Relaxed structures from a DFT study of perovskite SrHfO3 with 1 Mg for Hf and 1 W for Hf in 8 formula units; lowest arrangement found, stress-free

They can include metastable forms, forms that only their symmetry keeps from distorting, and reference structures, such as a clean host or a free molecule. Many lattices were held, and may come from another functional. Learned potentials proposed many of the starting structures, and made any amorphous part.

A crystal, started in the perovskite structure (Hf6MgSr8WO24), relaxed in PBEsol with the lattice free:
{"group": "P-1", "cell": {"a": 8.086, "b": 8.092, "c": 8.106, "alpha": 89.92, "beta": 89.97, "gamma": 89.71}, "sites": [["Hf", "1c", 0, 0.5, 0], ["Hf", "1d", 0.5, 0, 0], ["Hf", "1e", 0.5, 0.5, 0], ["Hf", "1f", 0.5, 0, 0.5], ["Hf", "1g", 0, 0.5, 0.5], ["Hf", "1h", 0.5, 0.5, 0.5], ["Mg", "1a", 0, 0, 0], ["O", "2i", 0.0235, 0.9713, 0.2701], ["O", "2i", 0.0283, 0.2383, 0.4725], ["O", "2i", 0.0291, 0.2504, 0.0269], ["O", "2i", 0.0488, 0.4803, 0.7472], ["O", "2i", 0.2381, 0.9715, 0.5295], ["O", "2i", 0.248, 0.5288, 0.4525], ["O", "2i", 0.2506, 0.971, 0.9704], ["O", "2i", 0.2508, 0.5299, 0.043], ["O", "2i", 0.4632, 0.0356, 0.2528], ["O", "2i", 0.4679, 0.5519, 0.7498], ["O", "2i", 0.4689, 0.2481, 0.5463], ["O", "2i", 0.4699, 0.2509, 0.957], ["Sr", "2i", 0.2298, 0.7487, 0.7658], ["Sr", "2i", 0.2338, 0.2292, 0.7654], ["Sr", "2i", 0.2556, 0.2636, 0.2388], ["Sr", "2i", 0.262, 0.7651, 0.2392], ["W", "1b", 0, 0, 0.5]]}

A crystal, started in the perovskite structure (Hf6MgSr8WO24), relaxed in r2SCAN+rVV10 with the lattice free:
{"group": "P-1", "cell": {"a": 8.09, "b": 8.096, "c": 8.108, "alpha": 89.94, "beta": 89.98, "gamma": 89.9}, "sites": [["Hf", "1c", 0, 0.5, 0], ["Hf", "1d", 0.5, 0, 0], ["Hf", "1e", 0.5, 0.5, 0], ["Hf", "1f", 0.5, 0, 0.5], ["Hf", "1g", 0, 0.5, 0.5], ["Hf", "1h", 0.5, 0.5, 0.5], ["Mg", "1a", 0, 0, 0], ["O", "2i", 0.0208, 0.9761, 0.2697], ["O", "2i", 0.0241, 0.2499, 0.0228], ["O", "2i", 0.0277, 0.2381, 0.4766], ["O", "2i", 0.0472, 0.483, 0.7472], ["O", "2i", 0.2379, 0.972, 0.5256], ["O", "2i", 0.2479, 0.5275, 0.4533], ["O", "2i", 0.2499, 0.9755, 0.9749], ["O", "2i", 0.2508, 0.5248, 0.0426], ["O", "2i", 0.4668, 0.5497, 0.7498], ["O", "2i", 0.4689, 0.0373, 0.2528], ["O", "2i", 0.4698, 0.2479, 0.5453], ["O", "2i", 0.4745, 0.2508, 0.9575], ["Sr", "2i", 0.2323, 0.7515, 0.7661], ["Sr", "2i", 0.2356, 0.2325, 0.7653], ["Sr", "2i", 0.2534, 0.26, 0.238], ["Sr", "2i", 0.2579, 0.764, 0.2383], ["W", "1b", 0, 0, 0.5]]}

A crystal, started in the perovskite structure (Hf6MgSr8WO24), relaxed in LDA with the lattice free:
{"group": "P-1", "cell": {"a": 8.014, "b": 8.022, "c": 8.03, "alpha": 89.91, "beta": 89.96, "gamma": 89.69}, "sites": [["Hf", "1c", 0, 0.5, 0], ["Hf", "1d", 0.5, 0, 0], ["Hf", "1e", 0.5, 0.5, 0], ["Hf", "1f", 0.5, 0, 0.5], ["Hf", "1g", 0, 0.5, 0.5], ["Hf", "1h", 0.5, 0.5, 0.5], ["Mg", "1a", 0, 0, 0], ["O", "2i", 0.0236, 0.9713, 0.2687], ["O", "2i", 0.0297, 0.2497, 0.0273], ["O", "2i", 0.0304, 0.2386, 0.4724], ["O", "2i", 0.0513, 0.4806, 0.7474], ["O", "2i", 0.2385, 0.9693, 0.5299], ["O", "2i", 0.248, 0.5309, 0.4504], ["O", "2i", 0.2499, 0.9704, 0.9699], ["O", "2i", 0.2508, 0.5306, 0.045], ["O", "2i", 0.4621, 0.037, 0.2527], ["O", "2i", 0.4665, 0.2481, 0.5482], ["O", "2i", 0.4672, 0.5546, 0.7498], ["O", "2i", 0.4692, 0.2509, 0.955], ["Sr", "2i", 0.2286, 0.7488, 0.7656], ["Sr", "2i", 0.2325, 0.2279, 0.7655], ["Sr", "2i", 0.2559, 0.2648, 0.2391], ["Sr", "2i", 0.2627, 0.7667, 0.239], ["W", "1b", 0, 0, 0.5]]}
